Simulation summary

We ran DFT (PBEsol) on a neutral hydrogen interstitial in double perovskite Cs2NaYCl6 (30-atom cell) and found that its total magnetization of the cell is 1 Bohr magnetons.

We ran DFT (r2SCAN) on CrFe2Al in F-43m and found that its volume per atom is 12.6 Å3/atom.

We ran optB88-vdW on a neutral Ir-on-Si antisite (next to 8 Ru) in Ru7IrSi8 in Fmmm (32-atom cell) (remark: doubtful) and found that its density of states within about 0.4 eV of the Fermi energy is 0.396 states/eV per atom.

When a neutral Ge-on-Sr antisite in SrGeN2 in I-42d (32-atom cell, from the pure elements) is calculated with DFT (PBEsol), the E_f is 3.96 eV.

When monoclinic Ba2Sr2N2FBr in P2/m is calculated with SevenNet-0+D3(BJ) (machine-learned potential), the Hill shear modulus is 21.06 GPa, the polycrystalline Young's modulus (Hill) is 55.08 GPa, the highest zone-center phonon frequency of the computed cell is 358.9 cm^-1, the isotropic Poisson ratio (VRH) is 0.308, the longitudinal sound velocity v_l (polycrystalline) is 3.904 km s⁻¹ and the transverse sound velocity v_t of the polycrystalline aggregate is 2.058 km s⁻¹.

We ran hybrid DFT (HSE06) on a neutral Ge vacancy (4-fold site) in Sr2Zn4AlGe3 in P-4m2 (30-atom cell, from the pure elements) (remark: doubtful: it includes the strain energy of another functional's geometry) and found that its E_f is 1.24 eV.

When tetragonal Cd3Hg2S4Se in I-4m2 is calculated with PET-MAD-S 1.6+D3(BJ) (machine-learned potential), the E_f is -0.61 eV per atom.

When W substituting for Ag in B11 TiAg in P4/nmm (1 in 16) is calculated with DFT (r2SCAN), the density of states within about 0.4 eV of the Fermi energy is 0.574 states/eV per atom.